Task: estimate the PBE+D2 result for LiMgAs in F-43m (+0.75% uniaxial strain along [001]).
Answer: E_strain 0.264 meV atom⁻¹ and longitudinal stress in uniaxial tension (+) or compression (−) 0.583 GPa

Task: estimate the r2SCAN meta-GGA result for MgSnGe2Sb4 in Cm (-3% uniaxial deformation along [010]) (remark: doubtful).
Answer: E_strain 8.368 meV atom⁻¹

Task: estimate the DFT-LDA result for Sn3Si in P-4m2 (-1.5% biaxial strain in the (100) plane).
Answer: E_strain 4.824 meV atom⁻¹ and avg. in-plane stress (+ = tension) -1.618 GPa

Task: estimate the SevenNet-0 (machine-learned potential) result for Mg2Cd2Zn3O7 in R3m ((0001) plane strained biaxially by -1.2%).
Answer: E_strain 2.228 meV atom⁻¹ and avg. in-plane stress (+ = tension) -2.210 GPa